Computed values

ωB97M-V//ωB97X-D3(BJ) gives dissociative electron ionisation of isolated HNiPr₂ (products: CH₃CHNHCH(CH₃)₂, CH₃⁺, 2 e⁻) (parent molecule: diisopropylamine) a thermochemical threshold energy at 0 K of 13.14 eV. ωB97M-V//ωB97X-D3(BJ) gives the gas-phase dissociative ionization e⁻ + CH4 → CH3⁺ + H + 2 e⁻ a thermochemical threshold energy at 0 K of 14.19 eV. PBE0-D3(BJ)//ωB97X-D3(BJ) gives the gas-phase ion-pair formation e⁻ + dmbd → CH3C(CH2)C(CH2)2⁺ + H⁻ + e⁻ (parent molecule: 2,3-dimethyl-1,3-butadiene) (remark: not checked against measurements) a thermochemical threshold energy at 0 K of 10.94 eV. r2SCAN-D4//ωB97X-D3(BJ) gives the gas-phase dissociative ionization e⁻ + AlCl(NHMe) → Al(NHMe) + Cl⁺ + 2 e⁻ (remark: not checked against measurements) a thermochemical threshold energy at 0 K of 16.69 eV. PBE0-D3(BJ)//ωB97X-D3(BJ) predicts that the gas-phase DEA reaction CClBr₂I + e⁻ → CClBrI⁻ + Br (remark: not checked against measurements) has a thermochemical threshold energy at 0 K of 0.01 eV. ωB97M-V//ωB97X-D3(BJ) predicts that the gas-phase dissociative ionization e⁻ + GeMe(SiH3) → Ge(SiH3) + CH3⁺ + 2 e⁻ (remark: not checked against measurements) has a thermochemical threshold energy at 0 K of 12.39 eV. CCSD(T)//ωB97X-D3(BJ) gives electron-impact dissociative attachment of RuClBr₂ gas forming RuBr₂ and Cl⁻ (remark: not checked against measurements) a thermochemical threshold energy at 0 K of -1.06 eV. ωB97M-V//ωB97X-D3(BJ) predicts that the gas-phase DEA reaction ZrCl₃(O₂CH) + e⁻ → ZrCl₂(O₂CH)⁻ + Cl (remark: not checked against measurements; a ground state's spin is unsure; spin-contaminated) has a thermochemical threshold energy at 0 K of 3.55 eV. CCSD(T)//ωB97X-D3(BJ) gives the gas-phase dissociative ionization e⁻ + Hacnac → CH3NHC(CH2)CHC(O)CH3 + H⁺ + 2 e⁻ (parent molecule: 4-methylamino-3-penten-2-one) a thermochemical threshold energy at 0 K of 17.48 eV. PBE0-D3(BJ)//ωB97X-D3(BJ) predicts that the gas-phase dissociative ionization e⁻ + SiCl2(NCMe) → SiCl(NCMe) + Cl⁺ + 2 e⁻ (NCMe: acetonitrile) (remark: not checked against measurements) has a thermochemical threshold energy at 0 K of 16.92 eV. CCSD(T)//ωB97X-D3(BJ) gives the gas-phase dissociative electron attachment e⁻ + BMe(NH2)2 → B(NH2)2⁻ + CH3 (remark: not checked against measurements) a thermochemical threshold energy at 0 K of 4.30 eV. CCSD(T)//ωB97X-D3(BJ) gives the gas-phase dissociative electron attachment e⁻ + SbMe2(SMe) → SbMe(SMe)⁻ + CH3 (remark: not checked against measurements) a thermochemical threshold energy at 0 K of 1.05 eV. r2SCAN-D4//ωB97X-D3(BJ) gives the gas-phase dissociative ionization e⁻ + Ni(PF3)4 → Ni(PF3)3⁺ + PF3 + 2 e⁻ (remark: not checked against measurements; the double hybrid and the other functionals disagree) a thermochemical threshold energy at 0 K of 10.03 eV. ωB97M-V//ωB97X-D3(BJ) gives the gas-phase ion-pair formation e⁻ + IrMeF2 → IrF2⁻ + CH3⁺ + e⁻ (remark: not checked against measurements) a thermochemical threshold energy at 0 K of 9.59 eV. B2GP-PLYP-D3(BJ)//ωB97X-D3(BJ) predicts that dissociative electron ionisation of isolated BH₃(OH₂) (products: BH₃, H₂O⁺, 2 e⁻) (remark: not checked against measurements) has a thermochemical threshold energy at 0 K of 12.88 eV. ωB97M-V//ωB97X-D3(BJ) predicts that the gas-phase dissociative electron attachment e⁻ + W(OMe)4 → W(OMe)3 + OCH3⁻ (remark: not checked against measurements) has a thermochemical threshold energy at 0 K of 2.60 eV.